According to r²SCAN, Y$_8$SiSe$_3$S$_3$ (space group R$\bar{3}$m) has an optical dielectric constant (real part, 633 nm) of -1.7 and a dielectric loss factor ε″ at 633 nm wavelength of 6.3.